* the Σ15 (5-12)[11-2] symmetric tilt grain boundary in fcc Ag: DFT-PBEsol (remark: the same calculation in r2SCAN missed its lab check) γ_GB 0.647 J m-2
* the asymmetric 33.6° grain boundary (-2 -13 5)/(-3 -3 2) (Σ33) in CsCl-type ScAl: RPBE (remark: not checked against measurements; a lower structure may exist; may depend on the cell's size) γ_GB 0.57 J m-2
* asymmetric 21.8° grain boundary (1 -5 3)/(1 -17 5) (Σ21) in fcc Cu: DFT (r2SCAN) (remark: not checked against measurements) γ_GB 0.79 J m-2
* the Σ41 (338)[1-10] symmetric tilt grain boundary in bcc Nb: DFT-PBEsol (remark: the same calculation in r2SCAN missed its lab check; may depend on the cell's size) γ_GB 1.031 J m-2
* asymmetric (-7 7 -2)/(-5 5 -6) interface between θ-CuAl2 grains misoriented by 33°: RPBE (remark: not checked against measurements; may depend on the cell's size) γ_GB 0.46 J m-2
* asymmetric 27.8° grain boundary (2 -8 7)/(-10 4 1) (Σ13) in CsCl-type RhAl: DFT (r2SCAN) (remark: not checked against measurements; a lower structure may exist) γ_GB 1.79 J m-2
* hcp Ru (30-35)[1-210] symmetric tilt grain boundary: DFT-PBEsol (remark: the same calculation in r2SCAN missed its lab check) γ_GB 1.834 J m-2
* Σ13 (31-40)[0001] symmetric tilt grain boundary in hcp Re: DFT (r2SCAN) (remark: this method missed its lab check) γ_GB 1.535 J m-2, interfacial excess volume per unit area 0.32 Å
* (311) twin boundary in MnP-type NiSi: RPBE (remark: not checked against measurements) γ_GB 0.924 J m-2
* (31-43) twin boundary of WC (WC structure): RPBE (remark: not checked against measurements) γ_GB 3.313 J m-2
* beta-Ga2O3 (112) twin GB: hybrid DFT (HSE06) (remark: not checked against measurements) γ_GB 1.337 J m-2
* FCC Rh symmetric tilt grain boundary (Σ33, rotation axis [1-10], GB plane (225)): RPBE (remark: the same calculation in r2SCAN missed its lab check; a lower structure may exist) γ_GB 0.975 J m-2
* Σ65 (740)[001] symmetric tilt grain boundary in fcc Ir: DFT-PBEsol (remark: the same calculation in r2SCAN missed its lab check) γ_GB 2.086 J m-2
* Σ29 (423)[11-2] symmetric tilt grain boundary in CsCl-type RuAl: DFT (r2SCAN) (remark: not checked against measurements) γ_GB 1.526 J m-2, interfacial excess volume per unit area 0.27 Å
* Σ13 (31-40)[0001] symmetric tilt grain boundary in hcp Hf: RPBE (remark: the same calculation in r2SCAN missed its lab check; may depend on the cell's size; the boundary is a wide layer) γ_GB 0.742 J m-2
* (221)[1-10] symmetric tilt boundary of C11b-MoSi2: RPBE (remark: not checked against measurements) γ_GB 1.602 J m-2
* (101)[010] symmetrical tilt grain boundary in the β phase of tin: DFT-PBEsol (remark: the same calculation in r2SCAN missed its lab check; sensitive to the k-points) γ_GB 0.154 J m-2
* Σ5 (740)/(810)[001] asymmetric tilt grain boundary in diamond-cubic Si: hybrid DFT (HSE06) (remark: not checked against measurements) γ_GB 0.421 J m-2
* the Σ19 (331)[1-10] symmetric tilt grain boundary in fluorite NiSi2: DFT (r2SCAN) (remark: not checked against measurements) γ_GB 0.654 J m-2, interfacial excess volume per unit area 0.19 Å
* asymmetric 50.1° grain boundary (2 -3 0)/(-2 8 -7) (Σ39) in CsCl-type NiAl: DFT (r2SCAN) (remark: not checked against measurements) γ_GB 1.35 J m-2
* Σ7 (321)[-111] symmetric tilt grain boundary in diamond-cubic C: hybrid DFT (HSE06) (remark: not checked against measurements) γ_GB 4.235 J m-2
* (30-34) twin boundary in WC-type MoP: DFT-PBEsol (remark: not checked against measurements) γ_GB 1.448 J m-2
* Σ5 [001] (740)/(810) asymmetrical tilt grain boundary in face-centered cubic aluminum: DFT-PBEsol (remark: the same calculation in r2SCAN missed its lab check) γ_GB 0.570 J m-2
* Σ17 (223)/[1-10] symmetric tilt GB in B1-TiC: DFT-PBEsol (remark: not checked against measurements; a lower structure may exist) γ_GB 1.911 J m-2
* the Σ7 (321)[-111] symmetric tilt grain boundary in diamond-cubic Ge: DFT-PBEsol (remark: not checked against measurements) γ_GB 0.535 J m-2
* (001) TB in monoclinic HfO2: DFT (r2SCAN) (remark: not checked against measurements; may depend on the cell's size) γ_GB 0.522 J m-2, grain boundary excess volume per unit area 0.12 Å
* Σ17 (334)/[1-10] symmetric tilt GB in B1-TiN: DFT-PBEsol (remark: not checked against measurements) γ_GB 2.331 J m-2
* (122) TB in C54 TiSi2, with a the shortest axis and c the longest: RPBE (remark: not checked against measurements) γ_GB 1.244 J m-2
* Σ = 3 asymmetrical [1-10] tilt boundary (11 11 -4)/(1 1 16) in b.c.c. tungsten: RPBE (remark: the same calculation in r2SCAN missed its lab check) γ_GB 1.674 J m-2
* Σ3 asymmetric tilt grain boundary joining (44-5) and (-2-27) planes about a [1-10] tilt axis in CsCl-type IrAl: RPBE (remark: not checked against measurements) γ_GB 0.696 J m-2
* (10-14)[1-210] symmetric tilt grain boundary in AlB2-type TiB2: DFT (r2SCAN) (remark: not checked against measurements) γ_GB 3.01 J m-2, interfacial excess volume per unit area 0.30 Å
* hcp Ti (11-27)[1-100] symmetric tilt grain boundary: RPBE (remark: the same calculation in r2SCAN missed its lab check; a lower structure may exist; may depend on the cell's size; the boundary is a wide layer) γ_GB 0.756 J m-2